| compound | system | functional | remark | result |
|---|---|---|---|---|
| interstitial H near the interface of SiO2 on Si0.75Ge0.25(110) strained to Si | 0.1 Å into the Si0.75Ge0.25 from interface 2, bonded to 1 O at charge +1, bonded to 1 Si at charge -1 | DFT-r2SCAN | one site in one model; its depth differs with its charge; the same calculation in HSE06 missed its lab check | Fermi level position above the Si0.75Ge0.25 VBM where the stable charge state changes between +1 and -1 0.26 eV |
| C on Si's site with added H near the interface of HfO2/SiO2 on Si0.75Ge0.25(001) strained to Si | 3.1 Å beneath interface 1 in Si0.75Ge0.25, upper (001) Si0.75Ge0.25–SiO2 interface | DFT-HSE06 | one site in one model; this method missed its lab check | Fermi level position above the Si0.75Ge0.25 VBM where the stable charge state changes between 0 and -1 0.69 eV |
| N on Si's site near the interface of pseudomorphic Si0.75Ge0.25 on Si(001) | 3.7 Å into the Si from interface 1 | TASK | one site in one model; the same calculation in HSE06 missed its lab check | Fermi level position above the Si0.75Ge0.25 VBM where the stable charge state changes between 0 and -1 0.53 eV |